Calculated properties

TiN(001)/anatase-type TiO2(101) interface; r2SCAN+rVV10; equilibrium interfacial distance d0 1.97 angstrom
MgAs4(100) [P4_12_12]/AlAs(110) [F-43m] interface; r2SCAN+rVV10 with HSE06 band edges; valence band lineup (MgAs4 measured from AlAs) 0.63 eV; conduction band lineup (MgAs4 measured from AlAs) 0.05 eV